Simulation summary

Within r²SCAN+U, triclinic MgTi7V7O24(SO4) [P1] is found to have a G of 45 GPa and a Young's modulus (Y) of 120 GPa.
Within r²SCAN, orthorhombic Pr2PdSnO7 [Imma] (remark: 4f moments left out) is found to have a total magnetic moment per atom of 0.00 μB/atom.
triclinic Cs3Li2CuTe3 [P-1] was studied in r²SCAN+rVV10, where its mass density equals 4.62 g cm⁻³, its energy relative to the most stable decomposition products equals 17 meV atom⁻¹ and its energy of cohesion equals 2.99 eV/atom.
CuSbF6 [Fm-3m] was studied in r²SCAN, where its mass density equals 3.79 g cm⁻³, its energy relative to the most stable decomposition products equals 62 meV atom⁻¹ and its energy of cohesion equals 3.64 eV/atom.
Within a learned potential, harmonic, on a structure that the potential relaxed and DFT didn't, triclinic BaCa(O2)2 [P-1] is found to have a wavenumber of the lowest-lying q = 0 optical phonon computed with an ML potential (negative for an unstable mode) of 101 1/cm, a MLIP highest zone-center phonon frequency without the non-analytical correction of 914 1/cm, a lowest vibrational wavenumber among modes that double the unit cell (machine-learned force field, negative when imaginary) of -99 1/cm, a most negative phonon frequency (MLIP, 0 if no imaginary modes) of -99 1/cm and a highest phonon frequency from a machine-learned interatomic potential of 918 1/cm.
rhombohedral ScGaO3 [R3c] was studied in r²SCAN, where its mass density equals 5.10 g cm⁻³, its energy relative to the most stable decomposition products equals 57 meV atom⁻¹ and its energy of cohesion equals 5.99 eV/atom.
Within r²SCAN, a (10-11) slab of hexagonal Zr2CN [P63/mmc] is found to have a surface energy γ of 2.14 J m-2.
Within r²SCAN+rVV10, orthorhombic SnGe2I6 [Fdd2] is found to have a mass density of 5.02 g cm⁻³, an energy relative to the most stable decomposition products of 23 meV atom⁻¹ and an energy of cohesion of 2.61 eV/atom.